{"compound": "calcite-type VBO3", "system": "(0001)-plane biaxial strain: -1%", "method": "GGA-PBE", "calculated band gap [eV]": 0.00}
{"compound": "ZnPbO2", "space_group": "P4mm, #99", "method": "WC", "calculated band gap [eV]": 1.36}
{"compound": "SiBr4", "space_group": "P21/c", "system": "at 1.5 GPa", "method": "PBE0@PBE", "calculated band gap [eV]": 6.14}
{"compound": "β-Y2Si2O7", "system": "+0.5% axial strain in the [001] direction", "method": "HSE", "calculated band gap [eV]": 6.55}
{"compound": "PbCaZr2O6", "space_group": "P4/mmm, #123", "method": "r2SCAN+rVV10", "calculated band gap [eV]": 3.35}
{"compound": "Ir2Sb", "space_group": "Fm-3m", "method": "WC", "calculated band gap [eV]": 0.00}
{"compound": "HgZn3S4", "space_group": "P3m1, #156", "system": "applied [1-100]–[11-20] shear of +3.38%", "method": "mBJ", "calculated band gap [eV]": 1.86}
{"compound": "CaSn3O4", "system": "2D slab, both in-plane lattice constants changed by +1%", "method": "HSE06@PBE", "calculated band gap [eV]": 2.73}
{"compound": "cubic Ca3NAs", "method": "HSE06@PBE", "calculated band gap [eV]": 1.80}
{"compound": "CSi3O8", "space_group": "Fmm2", "method": "HSE06@PBE", "calculated band gap [eV]": 7.07}
{"compound": "SnSi3O8", "space_group": "C2/m, #12", "system": "(100)-plane biaxial strain: +0.5%", "method": "r²SCAN", "calculated band gap [eV]": 4.19}
{"compound": "PbSnTe2", "space_group": "P4/mmm, #123", "system": "-0.75% axial strain in the [100] direction", "method": "r²SCAN", "calculated band gap [eV]": 0.00}